r2SCAN meta-GGA predicts that the Mössbauer signal from 193Ir nuclei in Nb2Mn3Ir [P63/mmc] has a Mössbauer quadrupole splitting of iridium of -1.02 mm/s, an iridium electric field gradient (Vzz) of -6.62 ×10²¹ V/m² and a quadrupole asymmetry parameter for iridium of 0.07. r2SCAN meta-GGA gives the 197Au Mössbauer spectrum of Sc2FeAu [P4/mmm] a Mössbauer quadrupole splitting of gold of -1.93 mm/s, a gold electric field gradient (Vzz) of -18.2 ×10²¹ V/m² and a quadrupole asymmetry parameter for gold of 0.00. r2SCAN meta-GGA predicts that the Mössbauer signal from 193Ir nuclei in CoIrGe4 [P4/mmm] has a Mössbauer quadrupole splitting of iridium of -0.82 mm/s, an iridium electric field gradient (Vzz) of -5.29 ×10²¹ V/m² and a quadrupole asymmetry parameter for iridium of 0.00. r2SCAN meta-GGA predicts that the 193Ir Mössbauer spectrum of MgRh2IrB [P4/mmm] has a Mössbauer quadrupole splitting of iridium of -4.30 mm/s, an iridium electric field gradient (Vzz) of -27.9 ×10²¹ V/m² and a quadrupole asymmetry parameter for iridium of 0.00. r2SCAN meta-GGA predicts that the Mössbauer signal from 193Ir nuclei in RhIrAl4 [C2/m] has a Mössbauer quadrupole splitting of iridium of -2.92 mm/s, an iridium electric field gradient (Vzz) of -18.6 ×10²¹ V/m² and a quadrupole asymmetry parameter for iridium of 0.32. r2SCAN meta-GGA gives the 197Au Mössbauer spectrum of BaAu2Al2 [C2/c] a Mössbauer quadrupole splitting of gold of 3.91 mm/s, a gold electric field gradient (Vzz) of 35.4 ×10²¹ V/m² and a quadrupole asymmetry parameter for gold of 0.50. r2SCAN meta-GGA predicts that the Mössbauer signal from 197Au nuclei in Ba2Au2In [C2/c] has a Mössbauer quadrupole splitting of gold of 3.64 mm/s, a gold electric field gradient (Vzz) of 34.0 ×10²¹ V/m² and a quadrupole asymmetry parameter for gold of 0.26. r2SCAN meta-GGA gives the Mössbauer signal from 197Au nuclei in PdAuGa3 [Immm] a Mössbauer quadrupole splitting of gold of -0.68 mm/s, a gold electric field gradient (Vzz) of -6.08 ×10²¹ V/m² and a quadrupole asymmetry parameter for gold of 0.61. r2SCAN+rVV10 predicts that the Mössbauer signal from 197Au nuclei in Ac4AuS7 [C2/m] has a Mössbauer quadrupole splitting of gold of 3.77 mm/s, a gold electric field gradient (Vzz) of 31.7 ×10²¹ V/m² and a quadrupole asymmetry parameter for gold of 0.88. r2SCAN meta-GGA predicts that the Mössbauer signal from 197Au nuclei in Mg5AuGa2 [Pbam] has a Mössbauer quadrupole splitting of gold of 0.89 mm/s, a gold electric field gradient (Vzz) of 7.59 ×10²¹ V/m² and a quadrupole asymmetry parameter for gold of 0.83. r2SCAN meta-GGA predicts that the 197Au Mössbauer spectrum of Ca2PdAuP2 [P-6m2] has a Mössbauer quadrupole splitting of gold of 4.92 mm/s, a gold electric field gradient (Vzz) of 46.4 ×10²¹ V/m² and a quadrupole asymmetry parameter for gold of 0.00. r2SCAN meta-GGA predicts that the Mössbauer signal from 193Ir nuclei in CaIrGaSn [C2/m] has a Mössbauer quadrupole splitting of iridium of -1.34 mm/s, an iridium electric field gradient (Vzz) of -8.07 ×10²¹ V/m² and a quadrupole asymmetry parameter for iridium of 0.70.